Simulation summary

amorphous gallium-zinc oxide (1:2 Ga:Zn), O atom (neighbours Ga at 1.91 Å (which has 4 O), Zn at 1.94 Å (4 O), Zn at 1.99 Å (3 O), Zn at 2.04 Å (4 O); 2.54 Å from the defect) at interstitial H (charge -1; as H on metal; nearest metals Zn at 1.7 Å, Zn at 1.7 Å, Zn at 2.6 Å, Ga at 2.7 Å and Zn at 2.7 Å)
functional: r2SCAN ΔSCF
remark: not checked against measurements; a learned potential made the glass; usually not the lowest form at this charge; without the cell's charged background, about 0.2 eV higher per unit of positive charge
O 1s core-level shift (CLS) from the mean O binding energy in the pristine film: -0.17 eV

non-crystalline In–Ga–Zn oxide with [In]:[Ga]:[Zn] = 1:4:1, O atom (of a hydroxyl; neighbours Ga at 1.91 Å (which has 4 O), Ga at 1.98 Å (4 O); H at 0.988 Å; 0.99 Å from the defect) at interstitial H (charge -1; as a hydroxyl; nearest metals Ga at 2.5 Å, Ga at 2.5 Å, Ga at 2.7 Å, Ga at 2.9 Å and Zn at 2.9 Å)
functional: LAK ΔSCF on r2SCAN geometries
remark: a learned potential made the glass; metals trap two of the electrons, and in HSE06 such forms are almost never as stable as charge +1; includes a lasting rearrangement of the glass; without the cell's charged background, about 0.2 eV higher per unit of positive charge
O 1s core-level shift (CLS) from the mean O binding energy in the pristine film: 1.25 eV

SiO$_2$/Si(001) interface, O atom (bonded to 1 H at 1.00 Å and 1 Si at 1.59 Å with an angle of 117°; 3.3 Å from the defect's centre; 4.0 Å into the amorphous SiO2 from the interface) at a Si dangling bond (backed by three O) with added S (charge -1; 2.9 Å into the amorphous SiO2 from the interface) in a stack
functional: PBEsol ΔSCF on HSE06 geometries
remark: atoms' shifts narrowly missed their lab check; one small model of the interface
O 1s chemical shift relative to the same atom in the absence of the defect: -1.58 eV
initial-state component of the O 1s CLS vs. the same atom in the defect-free cell: -1.13 eV
contribution of final-state screening to the oxygen 1s XPS shift compared with the same atom without the defect: -0.45 eV

InGaZnO$_4$ quenched into the amorphous state at 3 K ps⁻¹, O atom (of a hydroxyl; neighbours In at 2.14 Å (which has 5 O), In at 2.25 Å (5 O); H at 0.979 Å; 0.98 Å from the defect) at interstitial H (charge +1; as a hydroxyl; nearest metals In at 2.6 Å, In at 2.6 Å, In at 2.6 Å, Zn at 2.7 Å and Zn at 3.0 Å)
functional: HSE06 ΔSCF on r2SCAN geometries
remark: a learned potential made the glass; without the cell's charged background, about 0.2 eV higher per unit of positive charge
O 1s core-level shift (CLS) from the mean O binding energy in the pristine film: 0.99 eV

Si$_2$N$_2$O/Si(001) interface, O atom (bonded to 2 Si at 1.61 to 1.62 Å with an angle of 130°; 3.0 Å from the defect's centre; 1.8 Å into the amorphous Si2N2O from the interface) at a Si dangling bond (backed by three Si) with added F (charge 0; 0.3 Å into the Si from the interface) in a stack
functional: PBEsol ΔSCF on HSE06 geometries
remark: atoms' shifts narrowly missed their lab check; one small model of the interface
O 1s chemical shift relative to the same atom in the absence of the defect: -0.10 eV
initial-state component of the O 1s CLS vs. the same atom in the defect-free cell: -0.19 eV
contribution of final-state screening to the oxygen 1s XPS shift compared with the same atom without the defect: 0.09 eV

amorphous In$_2$O$_3$ with an amorphous HfO$_2$ overlayer, O atom (bonded to 1 O at 1.45 Å, 1 Hf at 2.11 Å and 1 In at 2.17 Å; 4.5 Å from the defect's centre; 0.2 Å into the amorphous In2O3 from the interface) at Al on In's site with added H (charge +3; 4.1 Å into the amorphous In2O3 from the interface) in a stack
functional: HSE06 ΔSCF
remark: atoms' shifts narrowly missed their lab check; one small model of the interface; includes a wider rearrangement of the stack
O 1s chemical shift relative to the same atom in the absence of the defect: 3.24 eV

monoclinic HfO2 in P21/c, Sc on Hf's site next to W on Hf's site, charge +1, atom: O with 1 W at 1.86 Å, 1 Hf at 2.18 Å and 1 Sc at 2.30 Å, 1.9 Å from the defect
functional: HSE06 ΔSCF on r2SCAN geometries
remark: such values missed their lab check
O 1s binding energy shift with respect to the corresponding site in the pristine bulk: 0.87 eV
O 1s core-level shift with respect to the site-averaged pristine bulk value: 0.61 eV

metal–insulator–metal stack of o-Hf$_{0.5}$Zr$_{0.5}$O$_2$ and two W(001) contacts, enriched in oxygen by 6.0 atoms per nm², O atom (bonded to 2 Zr at 2.06 to 2.49 Å and 2 Hf at 2.16 to 2.23 Å; 2.3 Å from the defect's centre; 4.3 Å into the orthorhombic Hf0.5Zr0.5O2 from the electrode's outer plane that the polarization points towards) at an O vacancy (2.1 Å into the orthorhombic Hf0.5Zr0.5O2 from the electrode's outer plane that the polarization points towards) in a stack
functional: r2SCAN ΔSCF
remark: atoms' shifts narrowly missed their lab check; one small model of the interface; the stack has a lower, rebuilt form; the shift's zero is unsure by a few tenths of an eV
O 1s binding-energy shift relative to the defect-free orthorhombic Hf$_{0.5}$Zr$_{0.5}$O$_2$ mean line, 3–5.5 Å from the metal interface: 0.56 eV

HfO$_2$/Ge(001) interface, O atom (bonded to 1 P at 1.69 Å, 1 Ge at 1.93 Å and 1 Hf at 2.30 Å; bonded to the added P; 0.1 Å into the amorphous HfO2 from the interface) at a Ge dangling bond (backed by two Ge and one O) with P in place of the Ge (charge 0; 0.3 Å into the Ge from the interface) in a stack
functional: PBEsol ΔSCF on HSE06 geometries
remark: atoms' shifts narrowly missed their lab check; one small model of the interface; includes a wider rearrangement of the stack
oxygen 1s binding energy minus its average over the interior of the amorphous HfO$_2$ lacking the defect: 2.19 eV
initial-state contribution to the O 1s core-level shift relative to the mean line position inside defect-free amorphous HfO$_2$: 2.71 eV
total minus initial-state O 1s BE shift, both measured from the mean line inside the amorphous HfO$_2$ with the defect absent: -0.52 eV

non-crystalline In–Ga–Zn oxide with [In]:[Ga]:[Zn] = 3:2:1, O atom (neighbours Ga at 1.88 Å (which has 4 O), Zn at 1.97 Å (4 O), In at 2.05 Å (5 O); 2.72 Å from the defect) at an O vacancy (charge 0; the missing O was bonded to 1 In and 2 Ga; nearest metals Ga at 1.5 Å, In at 1.9 Å, Ga at 2.2 Å, Ga at 3.4 Å and Ga at 3.5 Å)
functional: r2SCAN ΔSCF
remark: not checked against measurements; a learned potential made the glass
O 1s core-level shift (CLS) from the mean O binding energy in the pristine film: 0.05 eV

rhombohedral lanthanum aluminium oxide in R$\bar{3}$c, vacancy-N pair (v$_{O}$–N$_{O}$), charge +1, atom: O with 2 Al at 1.77 to 1.89 Å and 4 La at 2.55 to 2.90 Å, 3.8 Å from the defect
functional: PBEsol ΔSCF on r2SCAN geometries
remark: such values missed their lab check
change in oxygen 1s binding energy from its perfect-crystal value: 0.54 eV

MgO (magnesium monoxide) in Fm$\bar{3}$m, H-Li pair (H$_{i}$–Li$_{Mg}$), charge 0, atom: O with 1 H at 0.98 Å, 5 Mg at 2.14 to 2.24 Å and 1 Li at 2.48 Å, 1.0 Å from the defect
functional: HSE06 ΔSCF on r2SCAN geometries
remark: such values missed their lab check
change in oxygen 1s binding energy from its perfect-crystal value: 2.61 eV